## ZnBi2O4 (C2/m, #12), (010) surface plane, 8.5 Å thick film
PBEsol+D3(BJ) results
remark: doubtful: it includes the strain energy of another functional's geometry
surface energy σ: 1.17 J/m^2

## MgPd8 (I4/mmm, #139), (100) surface plane, 8.2 Å thick film
EAM (force field) results
surface energy σ: 1.74 J/m^2